Simulation summary

When the reaction Al-O + NH3 → Al-NH2 + H-O of one molecule with one Al-O bond in amorphous LaAlO3 (at one 1.78 Å bond picked for a low transition state and for a low product, with the attacked Al bonded to 4 O, and the leaving O to 3 Al and 1 La at angles of 91°, 92° and 175° to the bond) is calculated with transition-state theory on r2SCAN+rVV10 (remark: not checked against measurements; a learned potential made the glass; other bonds change too; the search is unsure in glasses with a metal; no tunnelling or back reaction), the log10 of the reaction rate constant k in s⁻¹ at 400 °C, starting from the molecular precursor state beside the bond is 7.4, the log10 per-bond rate (s⁻¹, equilibrated with 1 bar of gas, 400 °C) is 4.5, the log10 of the reaction rate constant k in s⁻¹ at 900 °C, starting from the molecular precursor state beside the bond is 9.9 and the log10 per-bond rate (s⁻¹, equilibrated with 1 bar of gas, 900 °C) is 4.5.